Computed values

With r2SCAN with HSE06 band edges, we obtain for the point defect Cu_i in S3 Se1 Zn4 (P-43m) (ordered alloy) (remark: a lower state may be missing; a charge may not be stable; a further charge may be stable) a most positive thermodynamically stable charge state of 1 e and a lowest stable charge state q of -1 e.

Calculations on the reaction Ge-O + HCl → Ge-Cl + H-O of one molecule with one Ge-O bond in a-GeO2 (for cleavage of one 1.75 Å bond selected for a low transition-state energy, where the attacked Ge has 4 O neighbors and the departing O has 2 Ge neighbors, with an Ge–O–Ge angle of 119°) with r2SCAN+rVV10 (remark: this method missed its lab check on reaction energies; a learned potential made the glass) yield a reaction free energy ΔG (T = 25 °C, p = 1 bar for each gas) of 0.11 eV, a reaction free energy ΔG (T = 400 °C, p = 1 bar for each gas) of 0.66 eV and a reaction free energy ΔG (T = 900 °C, p = 1 bar for each gas) of 1.36 eV.

With DD-RSH-CAM, we obtain for Au on Sb's site in BiSbTe3 (P2/m) (an ordered alloy) (remark: this charge state isn't settled) a dNN(Au–Te) at q = -2 of 2.69 angstrom and a magnitude of the Au displacement from its lattice site for defect charge -2 of 1.30 angstrom.

Calculations on B on N's site next to Mg on B's site in h-BN (P63/mmc) (at the measured lattice, charge -1, atom: N with 2 B at 1.39 to 1.40 Å and 1 Mg at 1.93 Å, 1.6 Å from the defect) with PBEsol ΔSCF on r2SCAN geometries (remark: such values missed their lab check) yield a N 1s binding energy shift with respect to the pristine bulk of -2.78 eV.

Calculations on an ordered monolayer of the thiol C6H5F9S (R-SH → RS* + H*, R = 1H,1H,2H,2H-perfluorohexyl, H* on a surface anion) on clean (-111) surface of monoclinic ZrO2 (grafting density 2.25 molecules/nm², 1 per simulation cell) with rev-vdW-DF2 (remark: this kind of calculation missed its lab check; such tilts were far too large) yield an angle between the chain axis and the surface normal of 62 degrees.

Calculations on the MoSi2(110) surface step MoOBr2(a) → MoBr2(a) + O(a) (tetragonal phase, Mo/Si-terminated) with optB88-vdW//rev-vdW-DF2 (remark: this method puts whole depositions too far uphill) yield a reaction energy E_rxn, non-interacting separate adsorbates of 0.38 eV.

With r2SCAN on HSE06 geometries, we obtain for the Be_Al–Si_Al center in w-aluminum nitride (charge state +1, total spin 1/2, point group approx. Cs) a total spin population on the Al atoms of 0.00 electrons, a total spin population on the Be atoms of 0.01 electrons, a total spin population on the N atoms of 0.99 electrons and a total spin population on the Si atoms of 0.00 electrons.

Calculations on SiH3SiH2* on Si-terminated NbSi2(10-12) precovered with 13.7 Si*/nm² (1.53 nm² of surface per periodic cell) with optB88-vdW//rev-vdW-DF2 (remark: the same calculation in rev-vdW-DF2 missed its lab check on clean surfaces; an adsorbed state may be short-lived; the layer has a lower arrangement that the search missed; the clean surface was searched harder than the layer) yield a ΔΔE_ads vs. clean surface (positive = weaker binding) of 0.14 eV.

With DFT (r2SCAN), we obtain for a Ga atom (bonded to 4 O; 3.60 Å from the defect) at an O vacancy holding one H (charge +1; as H on metal; the missing O was bonded to 1 In and 2 Ga; nearest metals Ga at 1.7 Å, In at 2.0 Å, Ga at 2.6 Å, Ga at 3.3 Å and In at 3.4 Å) in non-crystalline In-Ga oxide of metal composition In:Ga = 1:2 (remark: such values missed their lab check; a learned potential made the glass) a nuclear quadrupole coupling constant C_Q of ⁷¹Ga of -11.2 MHz and a η (EFG) of 0.42.

With ωB97M-V//ωB97X-D3(BJ), we obtain for the gas-phase reaction of Ir(CH2CHCH2)(CO)3 with CH3OH giving the oxidative-addition product IrH(CH2CHCH2)(CH3O)(CO)3 (remark: this method missed its lab check on activation energies) a singlet TS enthalpy relative to isolated reactants (T = 298 K) of 189.9 kJ/mol.

Calculations on sphalerite-type GaN with Ca and Sn occupying 4.17% and 4.17% of the cation sublattice, respectively (zero pressure, one Ga44Ca2Sn2N48 SQS) with r2SCAN+rVV10 yield a volume/cation of 23.36 Å^3.

Calculations on the point defect Ge_Ti in titanium carbide (Fm-3m) with PBEsol on r2SCAN geometries (remark: not checked against measurements) yield a heat of solution of germanium (references: bulk Ge and bulk Ti) of 5.99 eV.

With harmonic transition-state theory on r2SCAN+rVV10//rev-vdW-DF2, we obtain for the reaction Rh(C2H4)2(acac)* → Rh(CH3C(O)CHC(CH2)O)(C2H4)2* + H* on Rh(211) precovered with 5.6 Al per nm² (1.78 nm² cell, acac: acetylacetonate) (remark: the same calculation in rev-vdW-DF2 missed its lab check on clean surfaces' barriers; it may split as it lands; the slab's lower magnetic state isn't used; may be too fast, as any rise to the separated fragments isn't counted) a log10(kf/s⁻¹) at 200 °C of 11.5, a log10(kf/s⁻¹) at 300 °C of 11.5 and a log10(kf/s⁻¹) at 400 °C of 11.5.

Calculations on initially bare hexagonal La2O3(0001), after adsorbing 5.8 HCl per nm² (1.20 nm² cell) with r2SCAN+rVV10 (remark: a rebuilt layer, which a real surface needn't reach) yield a vacuum-level shift ΔE_vac from the unmodified surface, with the slab-interior potential as reference of 1.19 eV.

With hybrid DFT (HSE06), we obtain for oxygen interstitial near the heterointerface of an amorphous HfO2 film on amorphous Al2O3 (in amorphous Al2O3, 1.7 Å away from interface 1, relaxed coordination 2 × Al + 1 × Hf in charge state +2 and 3 × Al in charge state -2) (remark: one site in one model; a metastable level; its depth differs with its charge; this method missed its lab check; includes rebonding) an E − EV of amorphous HfO2 for the vertical -1 → 0 transition of -0.03 eV, an energy gained by relaxing the defect in charge state 0 from the geometry of charge state -1 of 2.55 eV and a mass-weighted displacement ΔQ between charge states 0 and -1 of 9.7 amu^½ Å.

Calculations on scandium trialuminide (Pm-3m) (L1₂ structure, uniaxial-stress compression along [100]) with DFT (r2SCAN) yield a shortest interatomic distance d(Al–Sc) at the highest stress for pairs that were neighbours before straining of 2.78 angstrom, a length of the longest original Al–Sc bond at the stress maximum of 2.99 angstrom, a shortest interatomic distance d(Al–Al) at the highest stress for pairs that were neighbours before straining of 2.78 angstrom and a largest separation of initially neighboring aluminum atoms at the highest stress reached of 2.99 angstrom.

Calculations on an O atom (bonded to 2 Ga and 1 Zn; 3.00 Å from the defect) at an O vacancy holding one H (charge +1; as H on metal; the missing O was bonded to 2 Ga and 2 Zn; nearest metals Ga at 1.7 Å, Ga at 2.2 Å, Zn at 2.5 Å, Zn at 2.5 Å and Zn at 2.9 Å) in non-crystalline Ga-Zn oxide of metal composition Ga:Zn = 2:1 with LAK on r2SCAN geometries (remark: such values missed their lab check; a learned potential made the glass) yield a ¹⁷O quadrupole coupling C_Q (eQV_zz/h) of 3.82 MHz.

Calculations on the band of the rock of SiH3 bonded to Si (2 modes per cell) at the reacting site after the step Si2H6(g) → SiH3* + SiH3* (at the two atoms of one dimer (bare Si and bare Ge)) on otherwise H-covered Si(001)-2×1 (2.4 nm² cell) with rev-vdW-DF2 (remark: not checked against measurements; the product may have lower forms) yield an out-of-plane IR intensity per cell of 1.3 km/mol.

With DFT-PBEsol, we obtain for random vacancies on the Al sublattice of triniobium aluminide (Pm-3n) (6.2 defects per 100 lattice sites, i.e. 25% of the Al sublattice) (remark: the lattice partly rebuilt itself on relaxing; not fully relaxed) a typical Al–Al nearest-neighbor distance of 4.35 angstrom, a typical separation of Al from its nearest Nb neighbour of 2.80 angstrom and a typical Nb–Nb nearest-neighbor distance of 2.56 angstrom.

Calculations on the TS for gas-phase protolytic ligand exchange between AlH(CH3)2 and (CH3)2NNH2 forming Al(CH3N(CH3)NH)(CH3)2 with release of H2 (along the singlet reaction coordinate) with ωB97X-D3(BJ) yield a length of the breaking Al–H bond of 1.83 angstrom, a Mayer bond order of the scissile aluminum–hydrogen bond of 0.45, a length of the breaking H–N bond of 1.39 angstrom, a Mayer bond order of the scissile hydrogen–nitrogen bond of 0.28, a length of the forming Al–N bond of 1.92 angstrom and a Mayer bond order of the forming Al-N bond of 0.73.

Calculations on rearranged OH-terminated amorphous SiO2 after adsorption of 5.5 HF/nm² (simulation cell with a 1.45 nm² cross-section parallel to the surface) with rev-vdW-DF2//r2SCAN+rVV10 (remark: a rebuilt layer, which a real surface needn't reach; one patch of a glass that a learned potential made) yield a vacuum-level shift ΔE_vac from the unmodified surface, with the slab-interior potential as reference of 0.64 eV.

With r2SCAN with HSE06 band edges, we obtain for Au on Y's site in YAG (Y3Al5O12) (Ia-3d) (in the growth that favours it most, with chemical potentials relative to the elements of 0 eV for Au and -8.43 eV for Y) (remark: not checked against measurements) a formation energy (charge +2, Fermi level at VBM) of 1.26 eV, a formation energy (charge 0, Fermi level at VBM) of 3.33 eV, a formation energy (charge -1, Fermi level at VBM) of 5.95 eV, a formation energy (charge -2, Fermi level at VBM) of 9.72 eV and a formation energy with the Fermi level at midgap of 2.82 eV.

Calculations on a single Ag adatom on Cu(100) under 3% of biaxial compression with DFT-PBEsol (remark: the same calculation in r2SCAN+rVV10 missed its lab check on metal adatoms) yield an atomic adsorption energy with respect to the isolated atom (negative means binding) of -2.762 eV.

With hybrid DFT (HSE06), we obtain for the V_Al–H_i center in θ-alumina (C2/m) (charge 0, spin 1, on the Al site with 4 O at a mean 1.77 Å, about C1 symmetry, nucleus: O with 4 Al at 1.80 to 2.03 Å, 2.64 Å from the atom with the most spin) a ¹⁷O principal hyperfine coupling constant (smallest in magnitude) of -0.55 MHz, a ¹⁷O principal hyperfine coupling constant (middle by magnitude) of -0.60 MHz, a principal component of A(¹⁷O) with the largest absolute value of -8.89 MHz and an A_iso^core(¹⁷O) of 2.11 MHz.

With TASK on r2SCAN geometries, we obtain for 3C-SiC:Be (F-43m, [Be] = 3.0×10²¹ cm⁻³, 6.25% of Si sites) (periodic dopant array, charge state q = 0, cell fixed to the undoped r2SCAN lattice, local symmetry -43m, no SOC) (remark: not checked against measurements; another form is close in energy, and other methods may prefer it; one dopant per cell can't show mixed charge states) a free-hole density normalized to the dopant density (p/N_dop) of 2.

With rev-vdW-DF2, we obtain for NH2 adsorbed on Mo(321) with a precoverage of 2.7 CH2CHCH2 nm⁻² (1.11 nm² of surface per periodic cell) (remark: this method missed its lab check on clean surfaces) a ΔE_form (ref. NH3(g) and H2(g)) of -1.39 eV and a ΔΔE_ads vs. clean surface (positive = weaker binding) of 0.33 eV.

Calculations on the reaction ZrBr2* → ZrBr* + Br* on Al-terminated D023-ZrAl3(110) with r2SCAN+rVV10//rev-vdW-DF2 (remark: this method puts whole depositions too far uphill) yield a reaction energy E_rxn, non-interacting separate adsorbates of 0.10 eV.

With DFT (r2SCAN), we obtain for an O vacancy with added H and F near the interface of SiO2 on Si0.75Ge0.25(001) strained to Si (located in Si0.75Ge0.25, interface 1 at a distance of 0.3 Å) (remark: one site in one model; shallow levels aren't counted) a defect charge q stable over the whole Si0.75Ge0.25 bandgap of 0.00 e.

With r2SCAN+rVV10//rev-vdW-DF2, we obtain for Ru(PF3)3(a) → Ru(PF3)2(a) + PF3(a), RuAl(110), Al/Ru termination (remark: this method puts whole depositions too far uphill; a pose with a barely broken bond is lower; the slab's lower magnetic state isn't used) a reaction energy E_rxn, non-interacting separate adsorbates of -0.62 eV.

Calculations on the Bi_Ge–C_Ge center in diamond-cubic germanium (at the measured lattice, charge +1, C3v symmetry, atom: the defect's C, with 3 Ge and 1 Bi as neighbours) with DFT (r2SCAN) yield a largest eigenvalue of the on-site force-constant matrix (all other atoms held fixed) of 11.6 eV/Å², a second-largest eigenvalue of the single-atom Hessian (all other atoms frozen) of 11.6 eV/Å² and a self-force constant along the softest principal axis with the rest of the lattice frozen of 9.18 eV/Å².

With RPBE on r2SCAN geometries, we obtain for amorphous Ru37Ta37N26 with one Ta atom replaced by Y (mean value over the sites sampled) (remark: not checked against measurements; a learned potential made the glass; only 2 sites gave a value; sites were chosen for an easy hop of the host's atom) a barrier to jump into a neighbouring Ta vacancy of 0.42 eV.

With RPBE//rev-vdW-DF2, we obtain for the reaction Ni(dmap)2* → Ni(CH3N(CH3)CH2C(CH3)O)(dmap)* + H* on Al-terminated NiAl(100) (dmap: 1-dimethylamino-2-propoxide) (remark: this method puts whole depositions too far uphill; a bond is so stretched that an adsorbate may be little more than its pieces; close to its periodic image, so may depend on the cell's size) a reaction energy E_rxn, non-interacting separate adsorbates of 0.24 eV.